DFT results

compound & symmetry & system & theory & remark & result \\
\hline
fluorite-type AuGa$_2$ & - & Hg-for-Ga substitution ($\mathrm{Hg_{Ga}}$), substitution level 1/16 & PBEsol & - & density of states N(E) averaged over approximately E$_F$ ± 0.4 eV 0.304 states/eV per atom \\
Ti$_3$MoAl$_8$ & Imm2 & Ga-for-Al substitution ($\mathrm{Ga_{Al}}$) (site 5 of 8), dopant: Ga, 6.25% & PBEsol & doubtful: the cells may differ in a second way, such as a distortion that only some of them made, so their differences needn't come from the stated change & density of states N(E) averaged over approximately E$_F$ ± 0.4 eV 0.545 states/eV per atom \\
TiPdSi$_2$ & Pmn2$_1$ & Al-for-Si substitution ($\mathrm{Al_{Si}}$) (next to 4 Pd, 4 Si and 3 Ti), substitution level 1/16 & PBEsol & doubtful: the average over energy may be far from the value at the Fermi level itself, and can even change the other way & density of states N(E) averaged over approximately E$_F$ ± 0.4 eV 0.440 states/eV per atom \\
AuSn4 & C2/c & neutral N interstitial, 30-atom cell & r2SCAN+SOC & - & density of states N(E) averaged over approximately E$_F$ ± 0.4 eV 0.363 states/eV per atom \\
Hf$_2$Pt$_5$NiSi$_8$ & Pm & - & LDA & - & density of states N(E) averaged over approximately E$_F$ ± 0.4 eV 0.488 states/eV per atom \\
Ti$_2$TaHfSi$_4$ & Pmmm & - & AM05 & - & density of states N(E) averaged over approximately E$_F$ ± 0.4 eV 0.542 states/eV per atom \\
Y$_2$PCl$_3$ & P4/mmm & Si-for-P substitution ($\mathrm{Si_{P}}$), substitution level 1/4 & revPBE & doubtful & density of states N(E) averaged over approximately E$_F$ ± 0.4 eV 0.197 states/eV per atom \\
hexagonal Ag2O & P-3m1 & neutral O vacancy, 27-atom cell & PBE & - & density of states N(E) averaged over approximately E$_F$ ± 0.4 eV 0.435 states/eV per atom \\
ZnHgB4C2Si2 & Pm & - & SCAN & - & density of states N(E) averaged over approximately E$_F$ ± 0.4 eV 0.107 states/eV per atom \\
Si$_4$C$_3$Sn & P3m1 & - & PBEsol & - & density of states N(E) averaged over approximately E$_F$ ± 0.4 eV 0.136 states/eV per atom \\
LiFeP & P4/nmm & Cr-for-Fe substitution ($\mathrm{Cr_{Fe}}$), dopant: Cr, 25% & LDA & - & density of states N(E) averaged over approximately E$_F$ ± 0.4 eV 0.684 states/eV per atom; spin polarisation in the vicinity of the Fermi level -22.87 %; total spin magnetic moment of the cell 1.536 Bohr magnetons; highest spin magnetic moment among all atomic sites 0.520 Bohr magnetons \\
beta-strontium disilicide & - & neutral Sr vacancy ($\mathrm{V_{Sr}}$), supercell of 30 atoms & r2SCAN+rVV10 & - & density of states N(E) averaged over approximately E$_F$ ± 0.4 eV 0.344 states/eV per atom \\
rutile molybdenum dioxide & - & neutral H at an interstitial site ($\mathrm{H_{i}}$), supercell of 24 atoms & revPBE & doubtful & density of states N(E) averaged over approximately E$_F$ ± 0.4 eV 0.378 states/eV per atom; spin polarisation in the vicinity of the Fermi level 44.60 %; total spin magnetic moment of the cell 16.46 Bohr magnetons; highest spin magnetic moment among all atomic sites 1.905 Bohr magnetons \\
CaCuPt4 & Cmmm & - & r2SCAN & - & density of states N(E) averaged over approximately E$_F$ ± 0.4 eV 0.679 states/eV per atom; ΔE$_{mix}$ vs. P6/mmm CaCu$_5$ and P6/mmm CaPt$_5$ -50.89 meV atom⁻¹ \\
Sr4Bi3 & I-43d & Ge substituting for Bi, 8.33% Ge & PBE & doubtful & density of states N(E) averaged over approximately E$_F$ ± 0.4 eV 0.578 states/eV per atom \\
TiMo$_3$N$_4$ & P$\bar{6}$m2 & Bi-for-Mo substitution ($\mathrm{Bi_{Mo}}$) (site 2 of 2), substitution level 1/12 & PBEsol & - & density of states N(E) averaged over approximately E$_F$ ± 0.4 eV 0.424 states/eV per atom \\